Calculated properties

| Compound | Symmetry | Case | Functional | Remark | a_iso(⁷³Ge) [MHz] | ⁷³Ge anisotropic hf coupling A_aniso (A∥ = A_iso + 2A_aniso) [MHz] |
|---|---|---|---|---|---|---|
| zinc-blende SiGe | - | chromium on the silicon site (CrSi), an ordered alloy, charge -1, spin 3/2, about C3v symmetry, nucleus: Ge with 3 Si at 2.37 to 2.40 Å and 1 Cr at 2.46 Å, 2.46 Å from the atom with the most spin, mean of 3 alike | HSE06 | may be spin-contaminated; the isotropic part lacks core polarization | 30.3 | 2.60 |
| α-Ge | - | cobalt on a lattice site (CoGe), at the measured lattice, charge 0, spin 1/2, about C3v symmetry, nucleus: Ge with 4 Ge at 2.45 to 2.47 Å, 3.97 Å from the atom with the most spin, mean of 6 alike | HSE06 | may be spin-contaminated; the isotropic part lacks core polarization | -5.46 | 1.53 |
| rutile GeO2 | P42/mnm, No. 136 | cobalt on the germanium site (CoGe), charge 0, spin 1/2, about D2h symmetry, nucleus: Ge with 6 O at 1.87 to 1.92 Å, 3.42 Å from the atom with the most spin, mean of 4 alike | DD-PBE0 on HSE06 geometries | the isotropic part lacks core polarization | -0.91 | -0.05 |